Computed values

With r²SCAN+rVV10, we obtain for YBa3Se4 (Cmmm, No. 65) a reflectance (450 nm) of 16 %, a reflectance (550 nm) of 11 %, a reflectance (633 nm) of 8 % and a reflectance (650 nm) of 7 %.

With r²SCAN+rVV10, we obtain for BiSnPt2Sr (P21/m, No. 11) a reflectance (450 nm) of 43 %, a reflectance (550 nm) of 55 %, a reflectance (633 nm) of 60 % and a reflectance (650 nm) of 60 %.

With r²SCAN, we obtain for PdIrNb2 (P4/mmm, No. 123) a reflectance (450 nm) of 57 %, a reflectance (550 nm) of 60 %, a reflectance (633 nm) of 63 % and a reflectance (650 nm) of 64 %.

With r²SCAN, we obtain for In3Ru2Sc3 (P-62m, No. 189) a reflectance (450 nm) of 49 %, a reflectance (550 nm) of 52 %, a reflectance (633 nm) of 59 % and a reflectance (650 nm) of 60 %.

With r²SCAN, we obtain for AlGaNi2Mg4 (P-6m2, No. 187) a reflectance (450 nm) of 50 %, a reflectance (550 nm) of 58 %, a reflectance (633 nm) of 63 % and a reflectance (650 nm) of 64 %.

With r²SCAN, we obtain for Au2IrY5 (Pbam, No. 55) a reflectance (450 nm) of 38 %, a reflectance (550 nm) of 47 %, a reflectance (633 nm) of 53 % and a reflectance (650 nm) of 52 %.

With r²SCAN+rVV10, we obtain for AgSb4 (P21/c, No. 14) a reflectance (450 nm) of 51 %, a reflectance (550 nm) of 51 %, a reflectance (633 nm) of 49 % and a reflectance (650 nm) of 49 %.

Calculations on Sc6Ru5Pt (Cmmm) with r²SCAN yield a reflectance (450 nm) of 38 %, a reflectance (550 nm) of 42 %, a reflectance (633 nm) of 41 % and a reflectance (650 nm) of 41 %.

With r²SCAN, we obtain for AuBa (Pnma, No. 62) a reflectance (450 nm) of 25 %, a reflectance (550 nm) of 47 %, a reflectance (633 nm) of 52 % and a reflectance (650 nm) of 54 %.

Calculations on Zn5Cu5Ca2 (Pmmm, No. 47) with r²SCAN yield a reflectance (450 nm) of 56 %, a reflectance (550 nm) of 75 %, a reflectance (633 nm) of 82 % and a reflectance (650 nm) of 82 %.

Calculations on WNi2Rh3 (Cmmm) with r²SCAN yield a reflectance (450 nm) of 66 %, a reflectance (550 nm) of 66 %, a reflectance (633 nm) of 67 % and a reflectance (650 nm) of 67 %.

With r²SCAN, we obtain for ZnCo4Ge6 (I-42m, No. 121) a reflectance (450 nm) of 48 %, a reflectance (550 nm) of 47 %, a reflectance (633 nm) of 44 % and a reflectance (650 nm) of 44 %.

With r²SCAN, we obtain for Fe3MnB4 (Pmm2, No. 25) a reflectance (450 nm) of 47 %, a reflectance (550 nm) of 51 %, a reflectance (633 nm) of 52 % and a reflectance (650 nm) of 52 %.

Calculations on Rh3RuLa2Si4 (P-4m2, No. 115) with r²SCAN yield a reflectance (450 nm) of 42 %, a reflectance (550 nm) of 43 %, a reflectance (633 nm) of 46 % and a reflectance (650 nm) of 48 %.

With r²SCAN, we obtain for Ga12AgY4 (Im-3m, No. 229) a reflectance (450 nm) of 67 %, a reflectance (550 nm) of 66 %, a reflectance (633 nm) of 68 % and a reflectance (650 nm) of 68 %.

With r²SCAN, we obtain for Au4Cu5 (P-1, No. 2) a reflectance (450 nm) of 53 %, a reflectance (550 nm) of 62 %, a reflectance (633 nm) of 68 % and a reflectance (650 nm) of 70 %.

Calculations on Ca5Ag2Al (I4/mcm) with r²SCAN yield a reflectance (450 nm) of 69 %, a reflectance (550 nm) of 70 %, a reflectance (633 nm) of 71 % and a reflectance (650 nm) of 71 %.

With r²SCAN, we obtain for Rh4Ba3Ge4 (I-43m, No. 217) a reflectance (450 nm) of 44 %, a reflectance (550 nm) of 45 %, a reflectance (633 nm) of 44 % and a reflectance (650 nm) of 44 %.

With r²SCAN, we obtain for AgPt (Pmmn, No. 59) a reflectance (450 nm) of 52 %, a reflectance (550 nm) of 61 %, a reflectance (633 nm) of 66 % and a reflectance (650 nm) of 67 %.

With r²SCAN, we obtain for Ga4Pd3IrY2 (P-4m2, No. 115) a reflectance (450 nm) of 50 %, a reflectance (550 nm) of 55 %, a reflectance (633 nm) of 61 % and a reflectance (650 nm) of 62 %.

With r²SCAN, we obtain for VTiS2 (Pmma, No. 51) a reflectance (450 nm) of 34 %, a reflectance (550 nm) of 39 %, a reflectance (633 nm) of 42 % and a reflectance (650 nm) of 42 %.

With r²SCAN+rVV10, we obtain for Pu2SbTe (P4/mmm, No. 123) a reflectance (450 nm) of 29 %, a reflectance (550 nm) of 34 %, a reflectance (633 nm) of 34 % and a reflectance (650 nm) of 34 %.

Calculations on Nb4Ta4Ti3 (C2/m, No. 12) with r²SCAN yield a reflectance (450 nm) of 49 %, a reflectance (550 nm) of 46 %, a reflectance (633 nm) of 56 % and a reflectance (650 nm) of 60 %.

Calculations on PtNa3H4 (Cmcm, No. 63) with r²SCAN yield a reflectance (450 nm) of 36 %, a reflectance (550 nm) of 37 %, a reflectance (633 nm) of 38 % and a reflectance (650 nm) of 39 %.